With scalar-relativistic r2SCAN, we obtain for an isolated neutral K–Sr atom pair (lowest-energy electronic solution found, interaction potential in units of the bare nucleus–nucleus Coulomb energy) (remark: not checked against measurements) an interatomic screening function at 1.2 Å separation of 0.00811, an interatomic screening function at 1.3 Å separation of 0.00625, an interatomic screening function at 1.4 Å separation of 0.00486, an interatomic screening function at 1.5 Å separation of 0.00380, an interatomic screening function at 1.6 Å separation of 0.00298 and an interatomic screening function at 1.8 Å separation of 0.00185.
Calculations on the N–H complex (N_Se–H_i) in zinc-blende ZnSe (F-43m, #216) (charge 0, C3v symmetry, local vibrational mode: the 2nd highest of 4, a bend or wag of H across its bond to N, 2-fold degenerate) with r2SCAN yield a vibrational frequency in the harmonic approximation of 818 1/cm, a harmonic vibrational frequency (64-site supercell, single k-point) of 827 1/cm and a ν̃_harm (¹⁴N → ¹⁵N at the defect's N) of 816 1/cm.
Calculations on an O atom (bonded to 2 In and 1 Ga; 2.67 Å from the defect) at an O vacancy holding two H (charge 0; as two H on metals; the missing O was bonded to 3 In and 1 Zn; nearest metals In at 2.1 Å, Zn at 2.3 Å, In at 2.5 Å, In at 2.6 Å and Zn at 3.4 Å) in amorphous In-Ga-Zn oxide (In:Ga:Zn = 1:1:2) with LAK on r2SCAN geometries (remark: such values missed their lab check; a learned potential made the glass; includes a lasting rearrangement of the glass) yield a NQCC C_Q for ¹⁷O of 4.83 MHz.
With ωB97X-D3(BJ), we obtain for gaseous V(SH)2⁺ (triplet, cation of: bis(sulfanyl)vanadium) a center–ligand internuclear distance R(V–S) of 2.176 Å and a S–V–S valence angle of 114 deg.
Calculations on O at the Σ13 (431)[-111] STGB in bcc Mo (solute coverage of one atom per 1.01 nm²) with r2SCAN (remark: this method missed its lab check) yield a minimum segregation energy over all sites, relative to an interstitial site in bulk Mo (negative if bound) of -2.27 eV.
Calculations on the etch step CF4(g) → CF3 (on 1 Ge) + F (on 1 Ge) (CF4 breaking its C-F bond) on clean p(2×2)-reconstructed Ge(100) surface with buckled dimers (surface unit cell of 1.28 nm²) with rev-vdW-DF2//r2SCAN+rVV10 (remark: not checked against measurements) yield an activation energy from the adsorbed state of 1.41 eV, a transition-state energy relative to the separated reactants of 1.26 eV, an energy barrier for the back reaction of 2.49 eV and an overall barrier (largest rise from any state to a later one) of 1.41 eV.
Calculations on gaseous ClO2⁺ (singlet, cation of: chlorine dioxide) with ωB97X-D3(BJ) yield a Hirshfeld charge on Cl of 0.89 e and a partial charge per O atom (Hirshfeld) of 0.06 e.
With ωB97M-V//ωB97X-D3(BJ), we obtain for gaseous H3PO4 (name: phosphoric acid) an O 2p character of the orbital vacated on vertical ionization of 95 % and a r.m.s. radius of the orbital that loses an electron on vertical ionisation of 1.4 Å.